Simulation summary

| Formula | Symmetry | Case | Theory | Remark | Electron affinity χ [eV] |
|---|---|---|---|---|---|
| AuBr3Cs perovskite | I4/mmm, tetragonal | (1 0 0) face, 11.9 Å thick | revTPSS | - | 5.2 |
| trigonal gallium aluminum arsenide Ga2AlAs3 | P3m1, trigonal | (11-20) face, 4.0 Å thick | DFT (LDA) | - | 3.8 |
| cinnabar-type mercury selenide | - | (10-10) face, 13.5 Å thick | DFT (LDA) | - | 5.0 |
| orthorhombic lithium palladium oxide Li2PdO2 | Immm, orthorhombic | (0 1 0) face, 3.8 Å thick | HSE06@PBE | - | 2.1 |
| monoclinic ordered Sn0.75Ge0.25S2 | P2/m, monoclinic | two-dimensional crystal, thickness of 2 layers | r²SCAN+D3(BJ) | - | 5.4 |
| rock salt cesium fluoride | - | (1 1 0) face, 8.4 Å thick | DFT-PBEsol | - | 0.7 |
| InP | - | (110) film, about 12 Å thick | DFT-PBE | - | 4.0 |
| LiCaN | Pnma | (010) surface, 7.3 Å film | TPSS | - | 2.1 |
| rhombohedral ordered CdS0.5Se0.5 | R-3m, rhombohedral | (11-20) face, 4.0 Å thick | DFT-PBEsol | - | 4.3 |
| trigonal MoSSe | P-3m1, trigonal | two-dimensional crystal, thickness of 3 layers | DFT-PBEsol | doubtful | 3.9 |
| C | Fd-3m | (111) surface, 6.2 Å film, hydrogen-capped | DFT-PBEsol | - | 0.9 |
| trigonal Al2AsGaSb2 | P3m1, trigonal | (11-20) face, 8.6 Å thick | LAK | - | 3.9 |